Task: estimate the HSE06 result for the (Oᵢ + Hf_{In}) complex in bixbyite In₂O₃ [Ia3̄, cubic] (in its lowest form at each charge) (remark: not checked against measurements).
Answer: change in defect formation energy at -1.5% volumetric strain under hydrostatic deformation, charge state +1, Fermi level at the VBM 109 meV, change in defect formation energy at +1.5% volumetric strain under hydrostatic deformation, charge state +1, Fermi level at the VBM -103 meV, change in defect formation energy at -2% biaxial strain in the (001) plane, most favorable orientation, charge state +1, Fermi level at the VBM 131 meV, change in defect formation energy at +2% biaxial strain in the (001) plane, most favorable orientation, charge state +1, Fermi level at the VBM -141 meV, change in defect formation energy at -1% strain under uniaxial stress along [110] for charge state +1, most favorable orientation, Fermi level at the VBM 11 meV and change in defect formation energy at +1% strain under uniaxial stress along [110] for charge state +1, most favorable orientation, Fermi level at the VBM -47 meV

Q: What does PBE0-D3(BJ)//ωB97X-D3(BJ) give for the gas-phase protolysis Ta(NH2)I4 + NH3 → Ta(NH2)2I3 + HI (remark: the same calculation in ωB97M-V missed its lab check on activation energies)?
A: The enthalpy of the singlet transition state for step 1 of 2 relative to the separated reactants at 298 K is -1.7 kJ/mol.

Task: estimate the r²SCAN with semicore states result for amorphous In-Ga oxide (In:Ga = 2:1) (defect-free) (remark: such values missed their lab check; a learned potential made the glass).
Answer: ¹⁷O NMR quadrupolar coupling C_Q (mean absolute value, averaged over 8 melt-quench models) 3.56 MHz, mean ¹⁷O QCC magnitude (C_Q, lowest of 8 quenched configurations) 3.38 MHz, ¹⁷O ⟨abs(C_Q)⟩ (max over 8 quenched cells) 3.90 MHz, sample-to-sample 1σ of the mean ¹⁷O quadrupolar coupling strength C_Q, 8 quenched samples 0.20 MHz, mean size of the quadrupole coupling C_Q of ⁷¹Ga, mean over 8 quenched samples 19.1 MHz and gallium-71 mean absolute C_Q (min of 8 quenched samples) 16.2 MHz

Task: estimate the LAK on r²SCAN geometries result for an O atom (bonded to 1 In and 3 Zn; 2.79 Å from the defect) at interstitial H (charge +1; as a hydroxyl; nearest metals Zn at 2.4 Å, Zn at 2.4 Å, Zn at 2.6 Å, Zn at 2.6 Å and In at 2.6 Å) in In-Zn-O in the amorphous phase (In:Zn at. ratio 1:3) (remark: such values missed their lab check; a learned potential made the glass).
Answer: ¹⁷O quadrupolar coupling constant C_Q -1.52 MHz

Q: What does harmonic transition-state theory on RPBE//rev-vdW-DF2 give for the elementary step MoOF₄* → MoOF₃* + F* on O-covered Mo(110) with 10.7 preadsorbed O atoms per nm² (1.12 nm² cell) (remark: the layer rearranges into a higher form than its reference, and a lower one may exist; the layer has a lower arrangement that the search missed)?
A: The log10 of the reverse rate constant in s⁻¹ at 300 °C, per site at unit coverages is 6.1.

Q: What does HISS give for an N dangling-bond site backed by two Si with H added, close to the Si₃N₄/polar-GaN interfaces (1.8 Å into the amorphous Si3N4 from interface 2, the N face, (000-1), of GaN against Si3N4) (remark: one site in one model; a lower structure may be missing; a form with H as a separate proton is probably lower; not checked against measurements)?
A: The energy released on binding a free H atom, with the defect in charge state 0 both before and after is 4.78 eV and the energy released on binding a free H atom when EF lies at the top of the GaN valence band is 4.78 eV.

Q: What does PBEsol give for the band of the antisymmetric Si-N stretch of N bonded to Hf and two Si (one mode per cell) at the reacting site after the step N-HfCl(NH2)2* + NH3 → N-Hf(NH2)3* + HCl (earlier: HfCl4 binds at N-H and loses Cl as HCl, then NH3 replaces the grafted group's Cl with NH2, releasing HCl (twice)) on β-Si₃N₄(0001) with 6.0 NH₂/nm² and 6.0 NH/nm² (1.5 nm² cell) (remark: not checked against measurements; the product may have lower forms)?
A: The IR band intensity per simulation cell (electric field along the surface normal) is 50 km/mol.

Task: estimate the r2SCAN result for P21/c Hf₀.₅Zr₀.₅O₂ with 6.25% of the cations replaced by Si and 6.25% by Ce (stress-free, one quasi-random Hf14Zr14Si2Ce2O64 cell).
Answer: mean static relative permittivity at constant strain 19.4, lowest eigenvalue of the clamped static dielectric tensor 16.8, median principal value of the static relative permittivity tensor, constant strain 19.4 and highest principal component of the static clamped-strain permittivity 22.0

Q: What does rev-vdW-DF2 give for the reaction O3* → O2* + O* on Rh(211) precovered with 1.7 (Cp) per nm² (1.78 nm² cell) (remark: this method missed its lab check on clean surfaces' barriers; an adsorbed state may be short-lived; it may split as it lands; the search may have missed a lower arrangement of the layer; no saddle was found on the path)?
A: The top of the proposed energy profile, referenced to the adsorbed reactant is 0.00 eV.

Task: estimate the ωB97M-V//ωB97X-D3(BJ) result for the gas-phase reaction of Al(CH₃CH(CH₃)O)(CH₃)₂ with CH₃CH₂OH to form Al(CH₃CH(CH₃)O)(CH₃CH₂O)(CH₃) and CH₄.
Answer: ΔrH(298 K) -140.1 kJ/mol, free enthalpy of reaction ΔrG at 100 °C and 1 bar -123.4 kJ/mol, free enthalpy of reaction ΔrG at 200 °C and 1 bar -118.3 kJ/mol, free enthalpy of reaction ΔrG at 300 °C and 1 bar -113.1 kJ/mol and free enthalpy of reaction ΔrG at 400 °C and 1 bar -107.6 kJ/mol

Q: What does r²SCAN+rVV10 give for antipolar orthorhombic (Pbca) Hf0.5Zr0.5O2 with Sn on 6.25% of the cation sites (clamped to the polar phase's (001) plane at -2% biaxial strain, in its own lowest orientation, one quasi-random Hf15Zr15Sn2O64 cell) (remark: not checked against measurements)?
A: The calculated band gap (counting any defect levels) is 4.33 eV.

Q: What does PBEsol give for rutile TiO2 ((110) film at 0% biaxial strain, space group I212121, the ideal rutile cell's axes a ≤ b) (remark: the same calculation in r2SCAN+rVV10 missed its lab check; its symmetry isn't settled; r2SCAN+rVV10 missed a lab check of how strain shifts anatase's soft mode; undoped rutile TiO2 comes out much too soft)?
A: The Δε_soft/ε_ion along a is 0.93 and the proportion of the ionic dielectric response along b arising from the soft phonon is 0.93.

Task: estimate the ωB97M-V/SMD//B3LYP-D4 result for the breaking of the Zr-O bond in a cluster model of ZrO₂, Zr(OH)₂F-OZr(OH)₃, on reaction with HCl in the aqueous phase (3 further explicit waters, etchant at 1 mol/L, its parts already together, a path on which the metal first binds the new group) (remark: this method missed its lab check; the change with temperature is unreliable; the metal has fewer neighbors than in many solids, so may react far more easily than its film; the metal may hold too few waters; ωB97M-V's barriers on metals are below measured ones; forms with a further bridge, which can be much lower, were left out).
Answer: Gibbs free energy barrier at 80 °C (largest rise from the reactants or any preceding minimum, including off-path minima) 55.0 kJ/mol

Q: What does rev-vdW-DF2 on r²SCAN+rVV10 geometries give for one He atom on free-standing graphene with a divacancy whose 4 rim atoms each carry one H (remark: r2SCAN+rVV10 missed its lab check on the few such cases measured; partly strain, at r2SCAN+rVV10's lattice constant)?
A: The potential energy at the permeation saddle point relative to infinite gas–sheet separation is 1.88 eV and the permeation barrier from the physisorbed state is 1.91 eV.

Q: What does r2SCAN give for an In atom (bonded to 5 O; to 4 O without the defect; 3.46 Å from the defect) at an O vacancy holding one H (charge -1; as H on metal; the missing O was bonded to 3 In and 1 Zn; nearest metals Zn at 2.1 Å, In at 2.3 Å, In at 2.5 Å, In at 2.5 Å and In at 2.8 Å) in underdense amorphous InGaZnO₄ of density 5.53 g/cm³ (remark: not checked against measurements; a learned potential made the glass; it may ionize in a larger cell; metals trap two of the electrons, and in HSE06 such forms are almost never as stable as charge +1; without the cell's charged background, about 0.2 eV higher per unit of positive charge; with the core hole its sign may differ)?
A: The initial-state ΔBE(In 1s) vs. the In mean in the defect-free film is 0.13 eV and the In 1s binding energy shift in the initial-state approximation, relative to the same atom without the defect is -0.04 eV.

Q: What does harmonic transition-state theory on RPBE//rev-vdW-DF2 give for the reaction Si3H8* → SiH3SiHSiH3* + H* on Si-terminated tetragonal WSi2(112) precovered with 4.8 CH3 per nm² (1.24 nm² cell) (remark: the barrier may be too high, as the path starts above the reactants' lowest state; the surface itself rearranges; the layer rearranges into a higher form than its reference, and a lower one may exist; the reactant is unbound in this method, so this means little)?
A: The 200 °C forward rate constant, log10(k/s⁻¹) is -9.8, the 300 °C forward rate constant, log10(k/s⁻¹) is -5.9 and the 400 °C forward rate constant, log10(k/s⁻¹) is -3.2.